Simulation summary

The reaction Ga(CH3)3(g) + H* → Ga(CH3)2* + CH4(g) (exchange with a surface group; the two bonds swap partners) at a surface Si atom on H-terminated Si(110) (1.25 nm² cell) was studied in r2SCAN+rVV10, where its zero-point correction to the activation barrier (from the adsorbed state) equals -0.01 eV, its zero-point correction to the transition-state energy (relative to the separated reactants) equals 0.03 eV, its zero-point correction to the adsorption energy before reaction equals 0.04 eV and its zero-point correction to the reaction energy (from the separated reactants to the separated products) equals 0.09 eV.